When TaNbW₂C₂ (P3m1, No. 156) is calculated with MACE-MPA-0 (machine-learned potential), the ΔEf is -0.3 eV/atom.

When SrGeN₂O₈ (C2/m, No. 12) is calculated with RPA@r2SCAN, the ΔEf is -0.8 eV/atom.

We ran HSE on ZrHfPt (P4/nmm, No. 129) and found that its ΔEf is -0.8 eV/atom.

When SiGeC₃ (Cm, No. 8) is calculated with r²SCAN, the ΔEf is 0.8 eV/atom.

When AlSc2In (Pmmm) is calculated with HSE, the ΔEf is -0.5 eV/atom.

We ran SevenNet-l3i5+D3(BJ) (machine-learned potential) on NbS₂Br₂ (P-1, No. 2) and found that its ΔEf is -1.0 eV/atom.

When Au₂HgSiTe₄ (I-42m, No. 121) is calculated with r2SCAN+D4, the ΔEf is -0.1 eV/atom.

We ran r2SCAN+rVV10 on NiAu2Cu (Pmmm) and found that its ΔEf is 0.0 eV/atom.